Compound & Space group & System & Functional & Remark & Result \\
\hline
ferroelectric orthorhombic HfO$_2$ & - & Y–F defect pair (Y$_\text{Hf}$–F$_\text{O}$), net charge -1, electron spin 1/2, host O site with 3 bonds to Hf averaging 2.10 Å, symmetry close to C1 & r²SCAN on HSE06 geometries & this charge is never the stable one; the electron may be partly the host's own & net spin on all the F atoms 0.01 electrons; net spin on all the Hf atoms 0.63 electrons; net spin on all the O atoms 0.36 electrons; net spin on all the Y atoms 0.00 electrons \\
ZrSiO4 & I41/amd & F on O's site next to interstitial H, charge +1, spin 1/2, about C1 symmetry & HSE06 hybrid DFT & this charge is never the stable one & net spin on all the F atoms 0.04 electrons; net spin on all the H atoms 0.01 electrons; net spin on all the O atoms 0.19 electrons; net spin on all the Si atoms 0.02 electrons; net spin on all the Zr atoms 0.75 electrons \\